We ran r2SCAN+U on orthorhombic NiPt3O6 (Cmmm) and found that its K/μ is 2.96, its longitudinal wave speed cL is 5.41 km s⁻¹, its shear wave velocity is 2.61 km s⁻¹, its mean sound velocity vm is 2.93 km s⁻¹, its θD is 391 K and its glass limit of κ_lat is 1.2 W/m·K.

We ran r²SCAN on ZrNbAl6 (P4/mmm) (remark: metallic, and in good metals electrons carry most of the heat) and found that its K/μ is 1.16, its longitudinal wave speed cL is 7.78 km s⁻¹, its shear wave velocity is 4.93 km s⁻¹, its mean sound velocity vm is 5.42 km s⁻¹, its θD is 632 K and its glass limit of κ_lat is 1.5 W/m·K.

When tetragonal ScMgHf2 (P4mm) is calculated with r²SCAN (remark: metallic, and in good metals electrons carry most of the heat), the K/μ is 1.71, the longitudinal wave speed cL is 4.04 km s⁻¹, the shear wave velocity is 2.32 km s⁻¹, the mean sound velocity vm is 2.58 km s⁻¹, the θD is 270 K and the glass limit of κ_lat is 0.60 W/m·K.

We ran r2SCAN+rVV10 on monoclinic C2H4AgN3S2 (P21/c) and found that its K/μ is 3.02, its longitudinal wave speed cL is 3.28 km s⁻¹, its shear wave velocity is 1.57 km s⁻¹, its mean sound velocity vm is 1.77 km s⁻¹, its θD is 226 K and its glass limit of κ_lat is 0.66 W/m·K.

When Ca2Pd3PtSi4 (P-4m2) is calculated with r²SCAN (remark: metallic, and in good metals electrons carry most of the heat), the K/μ is 3.28, the longitudinal wave speed cL is 4.93 km s⁻¹, the shear wave velocity is 2.30 km s⁻¹, the mean sound velocity vm is 2.59 km s⁻¹, the θD is 297 K and the glass limit of κ_lat is 0.79 W/m·K.

When monoclinic K3NaZr2Te6 (C2/m) is calculated with r2SCAN+rVV10, the K/μ is 1.62, the longitudinal wave speed cL is 3.42 km s⁻¹, the shear wave velocity is 1.99 km s⁻¹, the mean sound velocity vm is 2.21 km s⁻¹, the θD is 204 K and the glass limit of κ_lat is 0.40 W/m·K.

When orthorhombic RbVF4 (Cmmm) is calculated with r2SCAN+U, the K/μ is 4.40, the longitudinal wave speed cL is 4.49 km s⁻¹, the shear wave velocity is 1.88 km s⁻¹, the mean sound velocity vm is 2.12 km s⁻¹, the θD is 249 K and the glass limit of κ_lat is 0.71 W/m·K.

We ran r²SCAN on CrPt6Au (P4/mmm) (remark: metallic, and in good metals electrons carry most of the heat) and found that its K/μ is 3.60, its longitudinal wave speed cL is 4.10 km s⁻¹, its shear wave velocity is 1.85 km s⁻¹, its mean sound velocity vm is 2.08 km s⁻¹, its θD is 250 K and its glass limit of κ_lat is 0.70 W/m·K.